Computed values

| formula | case | theory | remark | energy of the adsorbed products relative to the separated reactants [eV] |
|---|---|---|---|---|
| amorphous SiO2 film surface with an areal OH density of 4.1/nm² | reaction Mo(CO)6 → Mo(CO)5* + CO at a full inhibitor layer of octylphosphonic acid (bound by OctPO3H2 + OH* → PC8H18O3* + H2O; 4.1 per nm²), less one molecule per cell,, 1.45 nm² periodic slab model | optB88-vdW//r²SCAN+rVV10 | not checked against measurements; one patch of a glass that a learned potential made; the reference layer relaxed to a lower form; the slab has a lower form | 0.69 |